{"compound": "TiSi4C5", "space_group": "R3m", "method": "GFN1-xTB (tight binding)", "hole mass (harmonic mean over directions) [m_e]": 1.289}
{"compound": "spinel Sn3N4", "space_group": "Fd-3m", "system": "at 3 GPa", "method": "GLLB-SC", "remark": "doubtful", "hole mass (harmonic mean over directions) [m_e]": 1.357}
{"compound": "monoclinic WMoS2Te2", "space_group": "Cm", "system": "+0.75% biaxial strain parallel to (100)", "method": "r2SCAN+D3(BJ)", "hole mass (harmonic mean over directions) [m_e]": 1.212, "energy relative to the unstrained cell [meV/atom]": 1.372, "mean in-plane stress, positive in tension [GPa]": 1.393}
{"compound": "InF3", "space_group": "Pm-3m", "method": "LDA", "remark": "doubtful", "hole mass (harmonic mean over directions) [m_e]": 2.895}
{"compound": "monoclinic MgSn5O6", "space_group": "Pm", "system": "under 2.5 GPa", "method": "PBE+D3(BJ)", "hole mass (harmonic mean over directions) [m_e]": 0.809}
{"compound": "CdH2O2", "system": "two-dimensional structure", "method": "LDA+U", "remark": "doubtful", "hole mass (harmonic mean over directions) [m_e]": 1.187}
{"compound": "InI", "space_group": "Cmcm", "system": "-0.8% uniaxial strain along [010]", "method": "PBEsol", "remark": "doubtful", "hole mass (harmonic mean over directions) [m_e]": 0.187}
{"compound": "BiAs5Se2Te7", "system": "two-dimensional structure", "method": "LAK", "hole mass (harmonic mean over directions) [m_e]": 0.342}